First-principles data

DFT-r2SCAN gives GaPOTeSe2 (space group P1) an electron effective mass of 0.82 m_e. PET-OMat-S (machine-learned potential) gives InAlN2 (space group R-3m) (at 6 GPa) a volume of 10.4 Å³/atom. PET-OMat-S (machine-learned potential) gives ordered Ba₀.₅Sr₀.₅Au (space group P4/mmm, tetragonal) a shear modulus (Hill average) of 13.32 GPa, a Young's modulus (Hill average) of 35.29 GPa, an elastic constant C11 of 53.71 GPa, an elastic constant C12 of 22.88 GPa, an elastic constant C13 of 23.39 GPa and an elastic constant C33 of 54.43 GPa. DFT-PBEsol gives Li₂HfBr₆ (space group R3̄, rhombohedral) an electron effective mass of 1.94 m_e. DFT-PBEsol gives Cu₃AsTe₂Se₂ (space group C2, monoclinic) a density of states within about 0.2 eV of the Fermi level of 0.362 states/eV per atom. DFT-PBEsol gives Ba₂CdCu (space group R3m, rhombohedral) a density of states within about 0.2 eV of the Fermi level of 0.866 states/eV per atom, a mean Fermi velocity of 3.785 10⁵ m/s, a shear modulus (Hill average) of 5.16 GPa, a Young's modulus (Hill average) of 13.90 GPa, an elastic constant C11 of 30.77 GPa and an elastic constant C12 of 20.90 GPa. DFT-PBEsol gives Ta₃In (space group P4/mmm, tetragonal) (uniaxially strained by +2.4% along [001]) a resistivity from phonons at 300 K (in the basal plane) of 20.55 μΩ cm, a resistivity from phonons at 300 K (along c) of 57.09 μΩ cm, an electron-phonon coupling constant λ of 0.314 and an electrons' mean free path at 300 K of 6.810 nm. DFT-PBEsol predicts that IrRhZnGa (space group F4̄3m, cubic) has a lowest optical phonon at the zone centre (negative if imaginary) of 161.9 cm⁻¹, an electron-phonon coupling constant λ of 0.107 and an electrons' mean free path at 300 K of 37.54 nm. DFT (LDA) gives InSbS₃ (space group Pmn2₁, orthorhombic) a hole mass (harmonic mean over directions) of 1.292 m_e. PBEsol+DMFT gives TaV₂Ge₆ (space group C222, orthorhombic) (cell parameters taken from TaNb₂Ge₆) a largest lasting moment of a d shell in the paramagnet of 0.392 μB, a largest instantaneous moment of a d shell of 1.973 μB and a mass enhancement of the quasiparticles of 1.291. DFT-HSE06 predicts that RhNiSi₂ (space group P4mm, tetragonal) has a density of states within about 0.2 eV of the Fermi level of 0.225 states/eV per atom and a mean Fermi velocity of 7.338 10⁵ m/s. DFT-r2SCAN gives NaZr2SbTe2 (space group R-3m) a density of 5.891 g/cm³, a mean distance to the nearest neighbour of 2.966 Å, a lattice constant a of 4.168 Å, a lattice constant c of 32.74 Å and a mean distance from the Sb site to its 6 nearest neighbours of 2.872 Å. vdW-DF3-opt1 predicts that InAl3N2As2 (space group P3m1) (at 5 GPa) has a density of states within about 0.2 eV of the Fermi level of 0.085 states/eV per atom. optB88-vdW predicts that ordered WS₁.₂₅Se₀.₇₅ (space group Pm, monoclinic) (remark: doubtful: it includes the strain energy of another functional's geometry) has a formation energy of -0.74 eV/atom. DFT-HSE06 predicts that CsRbSeF₆ (space group P3m1, trigonal) has a formation energy of -2.26 eV/atom. DFT-r2SCAN predicts that YAg2Si2 (space group I4/mmm) has a density of states within about 0.2 eV of the Fermi level of 0.195 states/eV per atom, a Drude plasma energy (mean over directions) of 4.444 eV, a Drude plasma energy (in the basal plane) of 4.532 eV, a Drude plasma energy (along c) of 4.262 eV, a resistivity times mean free path, ρλ (mean over directions) of 21.79 10⁻¹⁶ Ω m² and a resistivity times mean free path, ρλ (in the basal plane) of 22.17 10⁻¹⁶ Ω m².